Simulation summary

r2SCAN ΔSCF on r2SCAN+rVV10 geometries gives a surface Ta atom (bonded to 10 Ta, and to O and C of the adsorbate; 0.1 Å above the adsorbate-free surface's top heavy atom; one of 5 alike) beside the adsorbed product of the step W(CO)5* → W(CO)4* + CO* (earlier: W(CO)6 dissociates at its bond to CO) on clean Ta(110) (0.81 nm⁻² coverage) (remark: its lab check passed, but had no case like this; the product may have lower forms) a Ta 4f7/2 binding energy (referenced to the Fermi level, calibrated to one measured line) of 22.30 eV, a Ta 4f7/2 relative binding energy (substrate line set to zero) of 0.73 eV, a Ta 4f7/2 XPS shift due to initial-state effects, measured from the substrate's own peak of 0.78 eV and a Ta 4f7/2 XPS shift due to final-state effects, measured from the substrate's own peak of -0.05 eV.